Computed values

We ran PBEsol on O substituting for F in rhombohedral F₃KSn in #148 (dopant: O, 8.33%) and found that its net μ_spin per cell is 1 μB and its largest local spin magnetic moment μ_spin is 0.177 μB. When a neutral B vacancy defect in hexagonal B₄MnTa in #191 (48-site supercell) is calculated with LDA (remark: doubtful), the net μ_spin per cell is 0.380 μB. When Sb substituting for Te (next to 3 Hg and 1 Zn) in monoclinic ordered Hg₀.₅Zn₀.₅S₀.₇₅Te₀.₂₅ in #6 (on 1 of 4 sublattice sites) is calculated with PBEsol+D3(BJ) (remark: doubtful), the net μ_spin per cell is 0.133 μB and the largest local spin magnetic moment μ_spin is 0.021 μB. We ran vdW-DF-C09 on a neutral Te vacancy defect (site 3 of 5) in trigonal Pt₄Se₅Te₅Ti in #156 (45-site supercell) (remark: doubtful) and found that its net μ_spin per cell is 0.029 μB. We ran PBEsol on Sr substituting for Na (site 2 of 2) in rhombohedral Cl₆LiNa₂Sc in #146 (on 1 of 6 sublattice sites) and found that its net μ_spin per cell is 1 μB and its largest local spin magnetic moment μ_spin is 0.317 μB. We ran PBEsol on Ag substituting for Zn (site 3 of 4) in rhombohedral BeS₃Te₂Zn₄ in #160 (dopant: Ag, 25%) (remark: doubtful) and found that its net μ_spin per cell is 0.101 μB and its largest local spin magnetic moment μ_spin is 0.047 μB. We ran LDA on a neutral Pt vacancy in a sheet of SnPt2O6 (27-atom cell) and found that its net μ_spin per cell is 0.000 μB and its largest local spin magnetic moment μ_spin is 0.240 μB. When P substituting for O (site 3 of 3) in monoclinic Ag₂O₃Se in #14 (dopant: P, 4.17%) is calculated with optB88-vdW, the net μ_spin per cell is 0.956 μB and the largest local spin magnetic moment μ_spin is 0.108 μB. We ran r²SCAN+rVV10 on Mn substituting for Zn in O₄SiZn₂ phase II (on 1 of 12 sublattice sites) and found that its net μ_spin per cell is 5 μB and its largest local spin magnetic moment μ_spin is 4.219 μB. When Sr substituting for La in tetragonal Ge₂LaNbO₈ in #82 (on 1 of 4 sublattice sites) is calculated with PBEsol (remark: doubtful), the net μ_spin per cell is 0.000 μB and the largest local spin magnetic moment μ_spin is 0.000 μB. When Ag substituting for Ca in ilmenite-type CaO₃Sn (on 1 of 8 sublattice sites) is calculated with r²SCAN+D3(BJ), the net μ_spin per cell is 1 μB and the largest local spin magnetic moment μ_spin is 0.405 μB. We ran PBEsol on Mn substituting for Mg in orthorhombic MgSiN2 in Pna21 (1 in 8) and found that its net μ_spin per cell is 5 μB and its largest local spin magnetic moment μ_spin is 3.949 μB. When Y substituting for Zr in monoclinic K₂Li₂Te₄Zr in #5 (on 1 of 4 sublattice sites) is calculated with PBEsol (remark: doubtful), the net μ_spin per cell is 0.189 μB and the largest local spin magnetic moment μ_spin is 0.020 μB. We ran SCAN+rVV10 on vanadium substituting for Sb (6-fold site) in rhombohedral Sb₄Te₃ in #166 (on 1 of 16 sublattice sites) (remark: doubtful: the moment doesn't fit the electron count, so bands are partly filled on this k-mesh) and found that its net μ_spin per cell is 2.667 μB and its largest local spin magnetic moment μ_spin is 2.505 μB. We ran PBEsol on Dy substituting for Lu in fergusonite LuNbO₄ (dopant: Dy, 25%) and found that its net μ_spin per cell is 5 μB and its largest local spin magnetic moment μ_spin is 4.858 μB. We ran r²SCAN+rVV10 on Cd substituting for Cu in hexagonal CuKTe in #194 (on 1 of 8 sublattice sites) (remark: doubtful: the moment doesn't fit the electron count, so bands are partly filled on this k-mesh) and found that its net μ_spin per cell is 0.667 μB and its largest local spin magnetic moment μ_spin is 0.097 μB. We ran PBEsol+SOC on Ni substituting for Ag in chalcopyrite AgAlSe2 in I-42d (1 in 8) and found that its net μ_spin per cell is 0.995 μB, its largest local spin magnetic moment μ_spin is 0.774 μB and its maximum on-site orbital magnetic moment (absolute value) is 0.183 μB. We ran r²SCAN+rVV10 on a neutral Bi interstitial in Cs2SrMgBi2 in P-4m2 (24-atom cell) and found that its net μ_spin per cell is 1 μB and its largest local spin magnetic moment μ_spin is 0.186 μB. We ran optPBE-vdW on a neutral Cu interstitial in CsFeMo2O8 in P-3 (36-atom cell) (remark: not the ground state) and found that its net μ_spin per cell is 14 μB and its largest local spin magnetic moment μ_spin is 3.869 μB. We ran PBEsol on Cu substituting for Fe in KFeAs in P4/nmm (1 in 8) (remark: doubtful) and found that its net μ_spin per cell is 0.048 μB and its largest local spin magnetic moment μ_spin is 0.503 μB. We ran r²SCAN+rVV10 on a neutral Si vacancy in Ge4Si in I41/amd (50-atom cell) (remark: doubtful) and found that its net μ_spin per cell is 0.250 μB and its largest local spin magnetic moment μ_spin is 0.019 μB. We ran r2SCAN on a neutral Ti-on-Nb antisite (4-fold site) in ZnTiNb2O8 in P2 (24-atom cell) and found that its net μ_spin per cell is 1 μB. When Sr substituting for Y in LaYO3 in R-3 (1 in 6) is calculated with r2SCAN, the net μ_spin per cell is 1 μB and the largest local spin magnetic moment μ_spin is 0.128 μB. We ran r²SCAN+rVV10 on Fe substituting for Zn in orthorhombic Ag₂I₄Zn in #31 (on 1 of 4 sublattice sites) and found that its net μ_spin per cell is 4 μB and its largest local spin magnetic moment μ_spin is 3.492 μB.